1. aqueous cleavage of the Si-O bond of Si(OSiH3)2(SiH3)-OSiH3 (a cluster model of silicon's native oxide) by acid hydrolysis with H3O⁺, plus 3 explicit H2O, etchant conc. 1 M, proceeding associatively: ωB97M-V/SMD//B3LYP-D4 (remark: this method missed its lab check; probably too high, as the hydronium must stay beside the bond) gas-phase electronic part of the Gibbs energy barrier at 25 °C -12.6 kJ/mol, continuum solvation part of the Gibbs energy barrier at 25 °C 42.6 kJ/mol, zero-point part of the Gibbs energy barrier at 25 °C 4.3 kJ/mol, thermal enthalpy part of the Gibbs energy barrier at 25 °C -3.5 kJ/mol, entropic (-TΔS) part of the Gibbs energy barrier at 25 °C 66.1 kJ/mol
2. the aqueous cleavage of the Ge-N bond of Ge(OH)3-NH2 (a cluster model of the oxidised surface of a nitride of Ge) by HF with H3O⁺, 3 further explicit waters, etchant at 1 mol/L, its parts already together, associative path: ωB97M-V/SMD//B3LYP-D4 (remark: this method missed its lab check) gas-phase electronic part of the Gibbs energy barrier at 25 °C 72.3 kJ/mol, continuum solvation part of the Gibbs energy barrier at 25 °C -9.3 kJ/mol, zero-point part of the Gibbs energy barrier at 25 °C -7.8 kJ/mol, thermal enthalpy part of the Gibbs energy barrier at 25 °C 1.5 kJ/mol, entropic (-TΔS) part of the Gibbs energy barrier at 25 °C -3.1 kJ/mol
3. the aqueous cleavage of the Si-Si bond of SiH(SiH3)2-SiH3 (a cluster model of silicon) by HF with acetic acid, 3 further explicit waters, etchant at 1 mol/L, its parts already together, associative path: ωB97M-V/SMD//B3LYP-D4 (remark: this method missed its lab check) gas-phase electronic part of the Gibbs energy barrier at 25 °C 104.3 kJ/mol, continuum solvation part of the Gibbs energy barrier at 25 °C -28.7 kJ/mol, zero-point part of the Gibbs energy barrier at 25 °C -5.0 kJ/mol, thermal enthalpy part of the Gibbs energy barrier at 25 °C 2.0 kJ/mol, entropic (-TΔS) part of the Gibbs energy barrier at 25 °C 51.9 kJ/mol
4. aqueous Si–N hydrolysis (cluster: Si(CH3)(NH2)2-NHSiH3, model for: SiCN, reagent: H2O, assisting species: H3PO4), plus 3 explicit H2O, etchant conc. 1 M, proceeding associatively: ωB97M-V/SMD//B3LYP-D4 (remark: this method missed its lab check; probably overstates the barrier, as another protonated group would leave first; ωB97M-V's Si-N barriers are far below those from measured etch rates) gas-phase electronic part of the Gibbs energy barrier at 25 °C 86.3 kJ/mol, continuum solvation part of the Gibbs energy barrier at 25 °C -37.5 kJ/mol, zero-point part of the Gibbs energy barrier at 25 °C -7.9 kJ/mol, thermal enthalpy part of the Gibbs energy barrier at 25 °C -3.4 kJ/mol, entropic (-TΔS) part of the Gibbs energy barrier at 25 °C 7.4 kJ/mol
5. aqueous-phase hydrolysis of the Ga-As linkage by water in the GaCl2(H2O)-AsH2 cluster representing GaAs, +3 explicit H2O, pure H2O, hydrolysis: ωB97M-V/SMD//B3LYP-D4 (remark: this method missed its lab check; the metal has fewer neighbors than in many solids, so may react far more easily than its film; the metal may hold too few waters; ωB97M-V's barriers on metals are below measured ones) gas-phase electronic part of the Gibbs energy barrier at 25 °C 64.0 kJ/mol, continuum solvation part of the Gibbs energy barrier at 25 °C 10.0 kJ/mol, zero-point part of the Gibbs energy barrier at 25 °C -11.1 kJ/mol, thermal enthalpy part of the Gibbs energy barrier at 25 °C -3.9 kJ/mol, entropic (-TΔS) part of the Gibbs energy barrier at 25 °C 9.0 kJ/mol
6. the aqueous oxidation of the Si-Ge bond of SiH2(GeH3)-GeH3 (a cluster model of SiGe) by H2O2 with H3O⁺, 3 further explicit waters, etchant at 1 mol/L, its parts already together, one-step oxidation: ωB97M-V/SMD//B3LYP-D4 (remark: this method missed its lab check; ωB97M-V's barriers for Ge and SiGe are far above those from measured etch rates) gas-phase electronic part of the Gibbs energy barrier at 25 °C 141.3 kJ/mol, continuum solvation part of the Gibbs energy barrier at 25 °C -57.1 kJ/mol, zero-point part of the Gibbs energy barrier at 25 °C -2.9 kJ/mol, thermal enthalpy part of the Gibbs energy barrier at 25 °C 1.1 kJ/mol, entropic (-TΔS) part of the Gibbs energy barrier at 25 °C 49.0 kJ/mol
7. aqueous cleavage of the Sn-O bond of Sn(OH)3-OZn(OH)(H2O)2 (a cluster model of an oxide of In, Ga, Zn or Sn, such as IGZO or ITO) by water, +3 explicit H2O, pure H2O, hydrolysis: ωB97M-V/SMD//B3LYP-D4 (remark: this method missed its lab check; the metal has fewer neighbors than in many solids, so may react far more easily than its film; the metal may hold too few waters; ωB97M-V's barriers on metals are below measured ones; forms with a further bridge, which can be much lower, were left out) gas-phase electronic part of the Gibbs energy barrier at 25 °C -36.6 kJ/mol, continuum solvation part of the Gibbs energy barrier at 25 °C 89.2 kJ/mol, zero-point part of the Gibbs energy barrier at 25 °C 0.2 kJ/mol, thermal enthalpy part of the Gibbs energy barrier at 25 °C -2.2 kJ/mol, entropic (-TΔS) part of the Gibbs energy barrier at 25 °C 4.0 kJ/mol
8. cleavage of the Ga–N bond by aqueous OH⁻ in the Ga(OH)2(H2O)-NH2 cluster model of GaN, 3 extra explicit H2O, [etchant] = 1 M, hydrolysis pathway: ωB97M-V/SMD//B3LYP-D4 (remark: this method missed its lab check; the metal has fewer neighbors than in many solids, so may react far more easily than its film; the metal may hold too few waters; ωB97M-V's barriers on metals are below measured ones) gas-phase electronic part of the Gibbs energy barrier at 25 °C 34.4 kJ/mol, continuum solvation part of the Gibbs energy barrier at 25 °C -18.1 kJ/mol, zero-point part of the Gibbs energy barrier at 25 °C -7.1 kJ/mol, thermal enthalpy part of the Gibbs energy barrier at 25 °C 2.2 kJ/mol, entropic (-TΔS) part of the Gibbs energy barrier at 25 °C -7.2 kJ/mol
9. Si-O bond-breaking step in wet etching of low-k SiCOH (modeled by the Si(CH3)(OH)2-OSiH3 cluster) by HF in water, plus 3 explicit H2O, etchant conc. 1 M, proceeding associatively: ωB97M-V/SMD//B3LYP-D4 (remark: this method missed its lab check) gas-phase electronic part of the Gibbs energy barrier at 25 °C -8.1 kJ/mol, continuum solvation part of the Gibbs energy barrier at 25 °C 14.5 kJ/mol, zero-point part of the Gibbs energy barrier at 25 °C 11.7 kJ/mol, thermal enthalpy part of the Gibbs energy barrier at 25 °C -2.9 kJ/mol, entropic (-TΔS) part of the Gibbs energy barrier at 25 °C 56.2 kJ/mol
10. cleavage of the Si–O bond by aqueous HF2⁻ in the SiF3-OSi(OH)F2 cluster model of SiO2, plus 3 explicit H2O, etchant conc. 1 M, proceeding associatively: ωB97M-V/SMD//B3LYP-D4 (remark: this method missed its lab check) gas-phase electronic part of the Gibbs energy barrier at 25 °C 75.7 kJ/mol, continuum solvation part of the Gibbs energy barrier at 25 °C -66.7 kJ/mol, zero-point part of the Gibbs energy barrier at 25 °C 2.0 kJ/mol, thermal enthalpy part of the Gibbs energy barrier at 25 °C -1.1 kJ/mol, entropic (-TΔS) part of the Gibbs energy barrier at 25 °C 3.3 kJ/mol
11. aqueous cleavage of the Si-Si bond of SiH3-SiH3 (a cluster model of silicon) by HF with HCl, adduct-free direct pathway, 1 M etchant as a preformed complex, 3 added explicit waters: ωB97M-V/SMD//B3LYP-D4 (remark: this method missed its lab check) gas-phase electronic part of the Gibbs energy barrier at 25 °C 71.9 kJ/mol, continuum solvation part of the Gibbs energy barrier at 25 °C 1.8 kJ/mol, zero-point part of the Gibbs energy barrier at 25 °C 0.7 kJ/mol, thermal enthalpy part of the Gibbs energy barrier at 25 °C 5.3 kJ/mol, entropic (-TΔS) part of the Gibbs energy barrier at 25 °C 34.8 kJ/mol
12. In-N bond breaking by HF(aq) plus H3O⁺(aq) in InN modeled as an In(OH)F(H2O)-NHIn(OH)2(H2O) cluster, with 3 extra waters treated explicitly, 1 mol L⁻¹ preassembled etchant, metal first coordinates the incoming group: ωB97M-V/SMD//B3LYP-D4 (remark: this method missed its lab check; the metal has fewer neighbors than in many solids, so may react far more easily than its film; the metal may hold too few waters; ωB97M-V's barriers on metals are below measured ones; forms with a further bridge, which can be much lower, were left out) gas-phase electronic part of the Gibbs energy barrier at 25 °C 112.4 kJ/mol, continuum solvation part of the Gibbs energy barrier at 25 °C -31.8 kJ/mol, zero-point part of the Gibbs energy barrier at 25 °C -0.6 kJ/mol, thermal enthalpy part of the Gibbs energy barrier at 25 °C -2.3 kJ/mol, entropic (-TΔS) part of the Gibbs energy barrier at 25 °C 4.4 kJ/mol
13. aqueous oxidation of the Si-Si bond of Si(OSiH3)(SiH3)2-SiH3 (a cluster model of silicon under its native oxide) by peracetic acid, stepwise oxidative pathway, 1 M etchant, 3 added explicit waters: ωB97M-V/SMD//B3LYP-D4 (remark: this method missed its lab check) gas-phase electronic part of the Gibbs energy barrier at 25 °C 90.9 kJ/mol, continuum solvation part of the Gibbs energy barrier at 25 °C -55.5 kJ/mol, zero-point part of the Gibbs energy barrier at 25 °C 2.6 kJ/mol, thermal enthalpy part of the Gibbs energy barrier at 25 °C -0.8 kJ/mol, entropic (-TΔS) part of the Gibbs energy barrier at 25 °C 59.3 kJ/mol
14. Ge-H bond cleavage in Ge(GeH3)2(SiH3)-H (SiGe cluster model) by aqueous OH⁻, adduct-free direct pathway, 1 M etchant, 3 added explicit waters: ωB97M-V/SMD//B3LYP-D4 (remark: this method missed its lab check; ωB97M-V's barriers for Ge and SiGe are far above those from measured etch rates) gas-phase electronic part of the Gibbs energy barrier at 25 °C 26.0 kJ/mol, continuum solvation part of the Gibbs energy barrier at 25 °C 44.9 kJ/mol, zero-point part of the Gibbs energy barrier at 25 °C -3.6 kJ/mol, thermal enthalpy part of the Gibbs energy barrier at 25 °C -1.1 kJ/mol, entropic (-TΔS) part of the Gibbs energy barrier at 25 °C 58.0 kJ/mol
15. aqueous cleavage of the Si-Si bond of SiH-Si across the dimer of a nine-atom cage cut from Si(100) and capped with H (a cluster model of silicon) by HF, adduct-free direct pathway, 1 M etchant, 3 added explicit waters: ωB97M-V/SMD//B3LYP-D4 (remark: this method missed its lab check; rough, as its top isn't a saddle) gas-phase electronic part of the Gibbs energy barrier at 25 °C 100.9 kJ/mol, continuum solvation part of the Gibbs energy barrier at 25 °C -55.3 kJ/mol, zero-point part of the Gibbs energy barrier at 25 °C 0.6 kJ/mol, thermal enthalpy part of the Gibbs energy barrier at 25 °C 2.3 kJ/mol, entropic (-TΔS) part of the Gibbs energy barrier at 25 °C 46.1 kJ/mol
16. aqueous Si(OH)3-CH2SiH3 + H3O⁺ acid hydrolysis reaction (Si–C cleavage, cluster model of SiC or SiCO), dissociative mechanism, 2 additional explicit waters, etchant concentration 1 mol/L: ωB97M-V/SMD//B3LYP-D4 (remark: this method missed its lab check; probably too high, as the hydronium must stay beside the bond) gas-phase electronic part of the Gibbs energy barrier at 25 °C 39.9 kJ/mol, continuum solvation part of the Gibbs energy barrier at 25 °C 58.5 kJ/mol, zero-point part of the Gibbs energy barrier at 25 °C 0.8 kJ/mol, thermal enthalpy part of the Gibbs energy barrier at 25 °C -1.4 kJ/mol, entropic (-TΔS) part of the Gibbs energy barrier at 25 °C 52.7 kJ/mol
17. Si–C bond hydrolysis of the low-k SiCOH model cluster Si(OSiH3)3-CH3 in liquid water, in neat water with 3 additional explicit waters, associative route: ωB97M-V/SMD//B3LYP-D4 (remark: this method missed its lab check) gas-phase electronic part of the Gibbs energy barrier at 25 °C 143.1 kJ/mol, continuum solvation part of the Gibbs energy barrier at 25 °C 2.7 kJ/mol, zero-point part of the Gibbs energy barrier at 25 °C 4.2 kJ/mol, thermal enthalpy part of the Gibbs energy barrier at 25 °C -6.7 kJ/mol, entropic (-TΔS) part of the Gibbs energy barrier at 25 °C 63.2 kJ/mol
18. Si-Cl bond cleavage in SiH(SiH3)2-Cl (cluster model of halogen-etched Si) by aqueous OH⁻, adduct-free direct pathway, 1 M etchant, 3 added explicit waters: ωB97M-V/SMD//B3LYP-D4 (remark: this method missed its lab check; rough, as its top isn't a saddle) gas-phase electronic part of the Gibbs energy barrier at 25 °C -48.8 kJ/mol, continuum solvation part of the Gibbs energy barrier at 25 °C 22.7 kJ/mol, zero-point part of the Gibbs energy barrier at 25 °C 10.0 kJ/mol, thermal enthalpy part of the Gibbs energy barrier at 25 °C -0.4 kJ/mol, entropic (-TΔS) part of the Gibbs energy barrier at 25 °C 52.6 kJ/mol
19. reaction of the F⁻ anion with Si(OH)3–NHCH3 (model compound for SiCN) that cleaves the Si–N linkage in water, plus 3 explicit H2O, etchant conc. 1 M, proceeding associatively: ωB97M-V/SMD//B3LYP-D4 (remark: this method missed its lab check; ωB97M-V's Si-N barriers are far below those from measured etch rates) gas-phase electronic part of the Gibbs energy barrier at 25 °C -106.8 kJ/mol, continuum solvation part of the Gibbs energy barrier at 25 °C 71.7 kJ/mol, zero-point part of the Gibbs energy barrier at 25 °C 12.3 kJ/mol, thermal enthalpy part of the Gibbs energy barrier at 25 °C -8.9 kJ/mol, entropic (-TΔS) part of the Gibbs energy barrier at 25 °C 72.8 kJ/mol
20. NH3-facilitated splitting of the Si–N linkage of Si(NH2)3-N(SiH3)2 (a molecular model of silicon nitride) by water in aqueous media, plus 3 explicit H2O, etchant conc. 1 M, proceeding associatively: ωB97M-V/SMD//B3LYP-D4 (remark: this method missed its lab check; ωB97M-V's Si-N barriers are far below those from measured etch rates) gas-phase electronic part of the Gibbs energy barrier at 25 °C 35.1 kJ/mol, continuum solvation part of the Gibbs energy barrier at 25 °C -40.9 kJ/mol, zero-point part of the Gibbs energy barrier at 25 °C 15.5 kJ/mol, thermal enthalpy part of the Gibbs energy barrier at 25 °C -10.1 kJ/mol, entropic (-TΔS) part of the Gibbs energy barrier at 25 °C 76.0 kJ/mol
21. aqueous-phase oxidative attack of H2O2 on the Ge–Ge bond of a GeH2F-GeH3 cluster representing germanium, stepwise oxidative pathway, 1 M etchant, 3 added explicit waters: ωB97M-V/SMD//B3LYP-D4 (remark: this method missed its lab check; ωB97M-V's barriers for Ge and SiGe are far above those from measured etch rates) gas-phase electronic part of the Gibbs energy barrier at 25 °C 55.9 kJ/mol, continuum solvation part of the Gibbs energy barrier at 25 °C 26.1 kJ/mol, zero-point part of the Gibbs energy barrier at 25 °C -0.5 kJ/mol, thermal enthalpy part of the Gibbs energy barrier at 25 °C 1.9 kJ/mol, entropic (-TΔS) part of the Gibbs energy barrier at 25 °C 47.3 kJ/mol
22. oxidation of the Ge–H bond in the germanium cluster model GeH(GeH3)2-H by HO2⁻ in water, no further explicit waters, etchant at 1 mol/L, one-step oxidation: ωB97M-V/SMD//B3LYP-D4 (remark: this method missed its lab check; B3LYP-D4 and ωB97M-V disagree, so the saddle may be misplaced; probably too high, as this functional overestimates saddles with a long O-O bond; with so few waters the separated reactants lie too high, so the etchant seems too reactive; ωB97M-V's barriers for Ge and SiGe are far above those from measured etch rates) gas-phase electronic part of the Gibbs energy barrier at 25 °C -3.3 kJ/mol, continuum solvation part of the Gibbs energy barrier at 25 °C 93.6 kJ/mol, zero-point part of the Gibbs energy barrier at 25 °C -9.2 kJ/mol, thermal enthalpy part of the Gibbs energy barrier at 25 °C 4.2 kJ/mol, entropic (-TΔS) part of the Gibbs energy barrier at 25 °C 28.4 kJ/mol
23. acid-mediated hydrolysis of the germanium–fluorine bond of the [GeF4–F]⁻ ion by H3O⁺ in aqueous medium, plus 3 explicit H2O, etchant conc. 1 M, proceeding associatively: ωB97M-V/SMD//B3LYP-D4 (remark: this method missed its lab check) gas-phase electronic part of the Gibbs energy barrier at 25 °C -326.1 kJ/mol, continuum solvation part of the Gibbs energy barrier at 25 °C 318.9 kJ/mol, zero-point part of the Gibbs energy barrier at 25 °C 6.4 kJ/mol, thermal enthalpy part of the Gibbs energy barrier at 25 °C -4.9 kJ/mol, entropic (-TΔS) part of the Gibbs energy barrier at 25 °C 62.9 kJ/mol
24. OH⁻-mediated Si–N bond breaking in the Si(NH2)F2-NHSiH3 cluster model of silicon nitride in water, plus 3 explicit H2O, etchant conc. 1 M, proceeding associatively: ωB97M-V/SMD//B3LYP-D4 (remark: this method missed its lab check; ωB97M-V's Si-N barriers are far below those from measured etch rates) gas-phase electronic part of the Gibbs energy barrier at 25 °C 93.3 kJ/mol, continuum solvation part of the Gibbs energy barrier at 25 °C -25.5 kJ/mol, zero-point part of the Gibbs energy barrier at 25 °C -14.4 kJ/mol, thermal enthalpy part of the Gibbs energy barrier at 25 °C -0.4 kJ/mol, entropic (-TΔS) part of the Gibbs energy barrier at 25 °C -0.9 kJ/mol
25. cleavage of the Si–O bond by aqueous HF2⁻ in the Si(OSiH3)2(OH)-OSiH3 cluster model of SiO2, plus 3 explicit H2O, etchant conc. 1 M, proceeding associatively: ωB97M-V/SMD//B3LYP-D4 (remark: this method missed its lab check) gas-phase electronic part of the Gibbs energy barrier at 25 °C -105.0 kJ/mol, continuum solvation part of the Gibbs energy barrier at 25 °C 76.0 kJ/mol, zero-point part of the Gibbs energy barrier at 25 °C 12.4 kJ/mol, thermal enthalpy part of the Gibbs energy barrier at 25 °C -4.2 kJ/mol, entropic (-TΔS) part of the Gibbs energy barrier at 25 °C 65.4 kJ/mol
26. aqueous Si–O hydrolysis (cluster: Si(OH)F2-OSiH3, model for: SiO2, reagent: H2O, assisting species: H2SO4), associative reaction path, 1 M etchant as a preformed complex, 3 added explicit waters: ωB97M-V/SMD//B3LYP-D4 (remark: this method missed its lab check) gas-phase electronic part of the Gibbs energy barrier at 25 °C -74.3 kJ/mol, continuum solvation part of the Gibbs energy barrier at 25 °C 58.6 kJ/mol, zero-point part of the Gibbs energy barrier at 25 °C 11.4 kJ/mol, thermal enthalpy part of the Gibbs energy barrier at 25 °C -1.3 kJ/mol, entropic (-TΔS) part of the Gibbs energy barrier at 25 °C 56.9 kJ/mol
27. Si–O bond cleavage in SiF3-OSiH3 (SiO2 cluster model) by HF2⁻ and NH4⁺ in aqueous solution, associative reaction path, 1 M etchant as a preformed complex, 3 added explicit waters: ωB97M-V/SMD//B3LYP-D4 (remark: this method missed its lab check) gas-phase electronic part of the Gibbs energy barrier at 25 °C -47.0 kJ/mol, continuum solvation part of the Gibbs energy barrier at 25 °C 9.9 kJ/mol, zero-point part of the Gibbs energy barrier at 25 °C 6.0 kJ/mol, thermal enthalpy part of the Gibbs energy barrier at 25 °C 1.2 kJ/mol, entropic (-TΔS) part of the Gibbs energy barrier at 25 °C 50.9 kJ/mol
28. Mo-O bond breaking by HF(aq) plus H3O⁺(aq) in MoO3 modeled as a MoO2(OH)-OMoO2OH cluster, with 3 extra waters treated explicitly, 1 mol L⁻¹ preassembled etchant, metal first coordinates the incoming group: ωB97M-V/SMD//B3LYP-D4 (remark: this method missed its lab check; rough, as its top isn't a saddle; B3LYP-D4 and ωB97M-V disagree, so the saddle may be misplaced; the metal has fewer neighbors than in many solids, so may react far more easily than its film; the metal may hold too few waters; ωB97M-V's barriers on metals are below measured ones; forms with a further bridge, which can be much lower, were left out) gas-phase electronic part of the Gibbs energy barrier at 25 °C 26.9 kJ/mol, continuum solvation part of the Gibbs energy barrier at 25 °C -70.8 kJ/mol, zero-point part of the Gibbs energy barrier at 25 °C 21.6 kJ/mol, thermal enthalpy part of the Gibbs energy barrier at 25 °C -2.1 kJ/mol, entropic (-TΔS) part of the Gibbs energy barrier at 25 °C 61.6 kJ/mol
29. reaction of H3PO4 with Si(OSiH3)(OH)F–OSiH3 (model compound for SiO2) that cleaves the Si–O linkage in aqueous solution, plus 3 explicit H2O, etchant conc. 1 M, proceeding associatively: ωB97M-V/SMD//B3LYP-D4 (remark: this method missed its lab check) gas-phase electronic part of the Gibbs energy barrier at 25 °C -100.3 kJ/mol, continuum solvation part of the Gibbs energy barrier at 25 °C 78.7 kJ/mol, zero-point part of the Gibbs energy barrier at 25 °C 11.2 kJ/mol, thermal enthalpy part of the Gibbs energy barrier at 25 °C -4.6 kJ/mol, entropic (-TΔS) part of the Gibbs energy barrier at 25 °C 68.9 kJ/mol
30. Si-N bond scission by aqueous H3PO4 in Si(NH2)3-NHSiF3 (a model cluster for Si3N4), plus 3 explicit H2O, etchant conc. 1 M, proceeding associatively: ωB97M-V/SMD//B3LYP-D4 (remark: this method missed its lab check; probably overstates the barrier, as another protonated group would leave first; ωB97M-V's Si-N barriers are far below those from measured etch rates) gas-phase electronic part of the Gibbs energy barrier at 25 °C 73.3 kJ/mol, continuum solvation part of the Gibbs energy barrier at 25 °C 67.0 kJ/mol, zero-point part of the Gibbs energy barrier at 25 °C -16.9 kJ/mol, thermal enthalpy part of the Gibbs energy barrier at 25 °C -4.2 kJ/mol, entropic (-TΔS) part of the Gibbs energy barrier at 25 °C 9.2 kJ/mol
31. Si–N bond scission by water in the aqueous phase for silicon oxynitride modeled as the Si(OSiH3)2(OH)-NHSiH3 cluster, in neat water with 3 additional explicit waters, associative route: ωB97M-V/SMD//B3LYP-D4 (remark: this method missed its lab check; ωB97M-V's Si-N barriers are far below those from measured etch rates) gas-phase electronic part of the Gibbs energy barrier at 25 °C 13.2 kJ/mol, continuum solvation part of the Gibbs energy barrier at 25 °C -3.7 kJ/mol, zero-point part of the Gibbs energy barrier at 25 °C 16.9 kJ/mol, thermal enthalpy part of the Gibbs energy barrier at 25 °C -7.9 kJ/mol, entropic (-TΔS) part of the Gibbs energy barrier at 25 °C 64.6 kJ/mol
32. cleavage of the Ge–O bond by aqueous OH⁻ in the Ge(OH)3-OGeH3 cluster model of GeO2, plus 3 explicit H2O, etchant conc. 1 M, proceeding associatively: ωB97M-V/SMD//B3LYP-D4 (remark: this method missed its lab check) gas-phase electronic part of the Gibbs energy barrier at 25 °C 47.7 kJ/mol, continuum solvation part of the Gibbs energy barrier at 25 °C -2.6 kJ/mol, zero-point part of the Gibbs energy barrier at 25 °C -5.6 kJ/mol, thermal enthalpy part of the Gibbs energy barrier at 25 °C -1.0 kJ/mol, entropic (-TΔS) part of the Gibbs energy barrier at 25 °C 0.8 kJ/mol